Q: What does a mean-field microkinetic model on r2SCAN+rVV10//rev-vdW-DF2 (worse than guessing on published processes) give for thermal ALD of HfSi on Si-terminated HfSi(210) (axes b < c < a) from HfCpCl3, then SiH3CH3 (doses: 10 Pa for 2 s then 100 Pa for 10 s, with 5 s purges) (remark: this model missed its lab check; the model has no sink for the precursor's carbon, so any that stays limits growth; no growth of HfSi, with solid SiC favoured; that may be false, as this functional puts deposition too far uphill)?
A: The net Hf GPC at 400 °C is 0.00 atoms/nm² and the net Si GPC at 400 °C is 0.00 atoms/nm².